When the reaction AlCl3(g) → AlCl2* + Cl* (dissociative adsorption; AlCl2 goes to the N atom and Cl to the Al atom) at two top atoms that face each other across a trough (bare Al and bare N) on clean AlN(10-10) surface (simulation box cross-sectional area: 1.23 nm2) is calculated with r2SCAN+rVV10, the Al-N distance at the transition state (a bond that the reaction forms) is 1.93 Å, the Cl-Al distance at the transition state (a bond that the reaction forms) is 2.27 Å and the Al-Cl distance at the transition state (a bond that the reaction breaks) is 3.84 Å.

We ran r2SCAN molecular dynamics on the recoil ejection of HfCl from the surface of monoclinic HfO2(-111), initially bare, with O replaced by 2 Cl at 0.8 per nm² (Hf at z_top − 1.77 Å (z_top = highest atom), HfCl kicked as one unit along the outward normal with its shared ligands, bonded to the surface via 5 Hf-O, 1 Hf-Cl and 1 Cl-Hf, A = 1.31 nm², T = 0 K, 19.6 eV recoil, single trajectory, fragment = kicked atoms + ligands that went with them − any that came off) (remark: may be off, as the trajectory didn't conserve energy well) and found that its kinetic energy of the departing fragment along the normal (at 13.9 fs) is 17.57 eV, its kinetic energy of the departing fragment along the normal (at 25.55 fs) is 14.67 eV, its kinetic energy of the departing fragment along the normal (at 41.04 fs) is 11.09 eV, its kinetic energy of the departing fragment along the normal (at 57.25 fs) is 8.05 eV, its kinetic energy of the departing fragment along the normal (at 77.99 fs) is 4.74 eV and its kinetic energy of the departing fragment along the normal (at 108.08 fs) is 2.50 eV.